compound; space group; case; theory; result
SrZn₄Si₃; P4/mmm, No. 123; substitutional Zr impurity at the Sr site (Zr_Sr), 1 in 4; PET-MAD-S 1.6 (machine-learned potential); energy of substitution 1.96 eV
MgScPt; Pnma, No. 62; -; r2SCAN; mean density of states in a window of roughly ±0.4 eV centred on EF 0.590 states/eV per atom
BeCuAgCl₄; I4̄, No. 82; -; GFN1-xTB (tight binding); me* 0.62 m_0
Au2Cu3; Immm; -; r2SCAN; mean density of states in a window of roughly ±0.2 eV centred on EF 0.265 states/eV per atom